First-principles data

CaCd2Pd [Pnma] by r2SCAN => states at the Fermi level per eV per atom of its element (Ca 3d) 0.50, states at the Fermi level per eV per atom of its element (Pd 4d) 0.15, states at the Fermi level per eV per atom of its element (Cd 4d) 0.007